Calculations on the Al$_3$Cu (010) surface [C2/m] (film 5.6 angstroms in thickness) with DFT (LDA) yield a workfunction of 4.5 eV.